Simulation summary

As substituting for Si at the metastable form of the coincidence interface of Si-terminated NiSi2(111) with O-terminated α-quartz SiO2(0001), most stable site, one solute atom per 0.88 nm², matched at 7:4 surface cells, rotated by 19.1°, SiO2 strained by 2.4% and 2.4% | DFT (r2SCAN) (remark: an idealized interface, with no sites tried inside the SiO2; the partner has distorted; the clean interface may be only metastable) | shortest As-Ni distance from the solute 2.38 Å | shortest As-Si distance from the solute 2.72 Å | Bader charge of the As solute -0.15 e | Voronoi volume of the As solute 23.4 Å³